{"compound": "Sc6Zn2Cd3Si", "space_group": "Amm2", "method": "N12", "remark": "doubtful: it includes the strain energy of another functional's geometry", "energy of mixing ΔE_mix (reference states: Sc6Zn5Si and Sc6Cd5Si, both in space group Cmmm) [meV/atom]": 18.18}